Compound & Symmetry & Functional & Volume [Å³ per atom] \\
\hline
Ti3Ta2NbW3Al3 & Imm2 & DFT-PBEsol & 16.1 \\